| Crystal | Space group | Case | Method | Remark | Result |
|---|---|---|---|---|---|
| amorphous Ga₂O₃ | - | Ga atom (bonded to 4 O at 1.84 to 1.90 Å) (the higher in coupling of 2 such), defect-free, melt-quenched sample 7 | LAK on r2SCAN geometries | such values missed their lab check; a learned potential made the glass | nuclear quadrupole coupling constant C_Q of ⁷¹Ga 13.6 MHz |
| dissociation of adsorbed CH₃CH(CH₃)OH into adsorbed CH₃CH(CH₂)OH and H on the Rh(111) surface precovered with 1.9 MeCp ligands per nm² | - | in-plane cell area 1.57 nm² | RPBE//rev-vdW-DF2 | any barrier to entering the layer is left out | transition-state energy referenced to the vapor-phase reactant 1.50 eV |
| amorphous ternary oxide containing indium and zinc in a mole ratio of 1 to 2 | - | O atom (bonded to 1 In and 3 Zn; 3.47 Å from the defect) at interstitial H (charge -1; as a hydroxyl; nearest metals Zn at 2.4 Å, Zn at 2.4 Å, In at 2.6 Å, In at 2.7 Å and Zn at 2.7 Å) | LAK on r2SCAN geometries | such values missed their lab check; a learned potential made the glass; it may ionize in a larger cell; metals trap two of the electrons, and in HSE06 such forms are almost never as stable as charge +1; includes a lasting rearrangement of the glass | C_Q (e²qQ/h) of ¹⁷O -2.79 MHz |
| wurtzite GaN | P63mc | Al on Ga's site next to Ca on Ga's site, charge 0, spin 1/2, about C1 symmetry, nucleus: Al with 4 N at 1.84 to 1.91 Å, part of the defect, 5.34 Å from the atom with the most spin | r2SCAN on HSE06 geometries | - | ²⁷Al quadrupolar coupling constant -3.69 MHz; local spin population from Voronoi analysis 0.000 electrons |
| diamond-cubic Ge | Fd-3m | In on Ge's site next to N on Ge's site, net spin 0 μB at charge 0 and 1 μB at charge -1 | DFT-HSE06 | depends on the cell's size; such energies were too low in their lab check | Eem^vert (e⁻ capture, initial q = 0) 0.09 eV; vertical absorption energy for exciting an electron from the defect at charge -1 to the conduction band 0.15 eV; vertical emission energy for radiative hole capture at charge state -1 0.64 eV; optical ionization energy (vertical) for hole detrapping from charge 0 0.70 eV |
| amorphous Al₂O₃ with 7.2 OH groups/nm² | - | Ru atom (in a molecule with no bond to the surface; bonded to 10 C) of intact adsorbed RuCp2, surface concentration Γ = 0.90 nm⁻² | PBEsol ΔSCF on r2SCAN+rVV10 geometries | its lab check passed, but had no case like this; one small patch, and a learned potential made the glass; the surface is metastable, as it has a lower form; its calibration, in a metal, may not carry over; less sure for a transition metal in a compound | Ru 3d5/2 core-level binding energy (CLBE, from the surface's pre-adsorption vacuum level, aligned to one measured peak) 285.14 eV |
| amorphous indium gallium zinc oxide with an atomic ratio of In:Ga:Zn = 1:4:1 | - | O atom (bonded to 1 In and 2 Ga; 3.69 Å from the defect) at interstitial H (charge -1; as H on metal; nearest metals Ga at 1.8 Å, In at 1.9 Å, Ga at 2.2 Å, Ga at 3.2 Å and Ga at 3.3 Å) | HSE06 on r2SCAN geometries | such values missed their lab check; a learned potential made the glass; usually not the lowest form at this charge; includes a lasting rearrangement of the glass | C_Q (e²qQ/h) of ¹⁷O 4.17 MHz |
| (2×2)-O_hcp/Ru(0001) at θ_O = 0.25 | - | O atom (bonded to N) of intact adsorbed Co(CO)3(NO), surface concentration Γ = 0.99 nm⁻² | RPBE ΔSCF on r2SCAN+rVV10 geometries | its lab check passed, but had no case like this | binding energy of the O 1s photoemission line (zero at the Fermi level, calibrated using one measured line) 532.59 eV |
| (0001) face of beta-Si₃N₄ carrying 6.0 NH₂ sites and 6.0 NH sites per nm² | - | band of the symmetric N-H stretch of weakly hydrogen-bonded NH2 bonded to Si (6 modes per cell) at the reacting site before the step N-H* + HfBr4 → N-HfBr3* + HBr, in-plane cell area of 1.5 nm² | rev-vdW-DF2 | not checked against measurements | integrated IR absorption intensity per cell, polarised along the surface normal 0.3 km/mol |
| amorphous ternary oxide containing indium and gallium in a mole ratio of 2 to 1 | - | O atom (bonded to 2 In and 1 Ga; to 3 In and 1 Ga without the defect; 2.90 Å from the defect) at an O vacancy (charge 0; the missing O was bonded to 2 In and 1 Ga; nearest metals In at 1.7 Å, In at 1.9 Å, Ga at 2.0 Å, In at 3.6 Å and In at 3.8 Å) | LAK on r2SCAN geometries | such values missed their lab check; a learned potential made the glass | C_Q (e²qQ/h) of ¹⁷O 3.23 MHz |
| one H atom on free-standing monolayer 1H-WSe2 with two Se vacancies, one in each face and as close as they can be | - | - | rev-vdW-DF2 on r2SCAN+rVV10 geometries | r2SCAN+rVV10 missed the one such barrier measured; partly strain, at r2SCAN+rVV10's lattice constant | energy of the penetration transition state with respect to the isolated atom -2.01 eV; energy of the penetration transition state referenced to ½ H₂ 0.41 eV |
| Si–N bond cleavage in the silicon nitride cluster model Si(NH₂)F₂-N(SiH₃)₂ by F⁻ with NH₄⁺ in aqueous solution | - | 1 M pre-complexed etchant, +3 explicit H2O, associative route | ωB97M-V/C-PCM//B3LYP-D4 | this method missed its lab check | ΔG(isolated reactants → H-transfer TS4) at 25 °C -20.5 kJ/mol; relative Gibbs energy of intermediate 4 (adduct, 25 °C, separated reactants taken as zero) -32.4 kJ/mol; relative free energy ΔG of the Si–N bond-breaking transition state TS5 at 25 °C (separated reactants taken as zero) -16.6 kJ/mol; G_rel of the product complex (25 °C, reference: infinitely separated reactants) -73.0 kJ/mol |